W3Nb4 (#166)
functional: DFT-PBEsol
density of states within about 0.2 eV of the Fermi level: 0.749 states/eV per atom
shear modulus (Hill average): 68.43 GPa
Young's modulus (Hill average): 187.6 GPa
elastic constant C11: 329.0 GPa
elastic constant C12: 189.9 GPa
elastic constant C13: 205.1 GPa

Sn2Ti2S5Se3 (#8), Sn_Se^0 (next to 2 Sn and 1 Ti), 24-atom cell, from the pure elements
functional: DFT-PBEsol
formation energy: -0.4 eV

Zn12Si5GeO24 (#1)
functional: DFT-HSE06
mean electron effective mass: 0.38 electron masses

Nb4CrN5 (I4/m), (001) surface, 6.5 Å film
functional: HSE12s
calculated band gap: 0.0 eV

HgGeTe (#156), Ga_Hg, 16.7% Ga
functional: rVV10
density of states within about 0.4 eV of the Fermi level: 0.283 states/eV per atom

Ge2Sb2Se5 (#164), sheet, 2 layers
functional: rev-vdW-DF2
ionization potential: 5.2 eV

GaNbO4 (gallium niobate) (#12), Zn_Ga, 16.7% Zn
functional: r2SCAN+rVV10
net spin moment of the cell: 1 μB
largest spin moment on one atom: 0.246 μB

HfFe4Ge2 (P42/mnm), (100) surface, 10.4 Å film
functional: DFT-r2SCAN
mean distance to the nearest neighbour: 2.453 Å
distance between the film's outermost nuclei: 9.890 Å
shortest distance between two atoms: 2.355 Å

AlVZnO4 (#74)
functional: DFT-HSE06
density of states within about 0.4 eV of the Fermi level: 0.000 states/eV per atom
largest spin moment on one atom: 1.655 μB

Cd3BeTe4 (#215), Zn_Cd, 1 in 12
functional: DFT-HSE06
remark: doubtful: it includes the strain energy of another functional's geometry
substitution energy: 0.0 eV

ZrS2 (zirconium disulfide) (#166), sheet, 2 layers
functional: DFT (LDA)
cleavage energy: 0.2 J/m²

Ti2ZrBa3O9 (#38), F_O (next to 1 Ti), 1 in 18
functional: DFT-r2SCAN
substitution energy: -0.3 eV

Sr2MgZn (P4/mmm)
functional: DFT-PBEsol
density of states within about 0.4 eV of the Fermi level: 0.783 states/eV per atom
shear modulus (Hill average): 14.63 GPa
Young's modulus (Hill average): 36.45 GPa
elastic constant C11: 39.18 GPa
elastic constant C12: 15.20 GPa
elastic constant C13: 19.27 GPa

Na3LiCa2N2I2 (Fmmm)
functional: DFT-HSE06
calculated widest gap near the Fermi level: 1.162 eV
calculated gap between filled and empty levels: 1.162 eV

ordered Mg0.5Cd0.5S (#26), (0 1 0) face, 14.1 Å film
functional: DFT-r2SCAN
ionization potential: 6.6 eV

A15 trimolybdenum silicide (#223), Sn_Si, 1 in 8
functional: SCAN+rVV10
remark: doubtful: it includes the strain energy of another functional's geometry
substitution energy: 1.5 eV

Pd3Te8 (#148), Sn_Pd, 1 in 9
functional: DFT-r2SCAN
density of states within about 0.4 eV of the Fermi level: 0.532 states/eV per atom

PtCl2Br2 (#2), S_Br, 1 in 14
functional: DFT (LDA)
net spin moment of the cell: 1 μB
largest spin moment on one atom: 0.352 μB

ordered EuSe0.5S1.5 (#44)
functional: SOGGA
density of states within about 0.4 eV of the Fermi level: 1.513 states/eV per atom
spin polarisation near the Fermi level: 93.99 %
largest spin moment on one atom: 6.238 μB

CoIn8 (P-62m), (10-10) surface, 6.7 Å film
functional: DFT (LDA)
work function: 4.3 eV

Al2Ga8RhIr (#97)
functional: vdW-DF3-opt1
density of states within about 0.4 eV of the Fermi level: 0.359 states/eV per atom

Hf5Te4 (#87), Ba_Hf (12-fold site), 1 in 15
functional: AM05
density of states within about 0.4 eV of the Fermi level: 0.609 states/eV per atom

In3RhIr2Mg3 (#189), (10-10) face, 6.6 Å film
functional: HISS
density of states within about 0.2 eV of the Fermi level: 0.313 states/eV per atom

Pt2K4TeSe3 (#8)
functional: MS-PBEl
remark: doubtful
mean electron effective mass: 0.49 electron masses

SnKFI2 (#11)
functional: rVV10
volume: 32 Å³ per atom

rutile magnesium fluoride (#136), (1 0 1) face, 12.8 Å film
functional: TM
ionization potential: 8.4 eV

Ta3ZrCa3N8 (#166), v_Ca^0, 30-atom cell
functional: DFT-HSE06
density of states within about 0.4 eV of the Fermi level: 0.000 states/eV per atom

ordered Sn0.1Ge0.3Si0.6 (#160), P_Si (site 6 of 6), 1 in 42
functional: DFT-HSE06
remark: doubtful: it includes the strain energy of another functional's geometry
substitution energy: 0.7 eV

RuNb2 (#164), (10-10) face, 7.8 Å film
functional: AM05
work function: 3.5 eV

LiSeAsS (#8), (0 1 0) face, 5.3 Å film
functional: DFT-PBEsol
mean distance to the nearest neighbour: 2.336 Å
distance between the film's outermost nuclei: 2.778 Å
shortest distance between two atoms: 2.196 Å

Mo2Ti2N3 (#139)
functional: DFT-r2SCAN
formation energy: -1.2 eV per atom

IrGa4Al (I4/mcm), Ag substituting for Ir, 12.5% Ag
functional: TASK
density of states within about 0.4 eV of the Fermi level: 0.296 states/eV per atom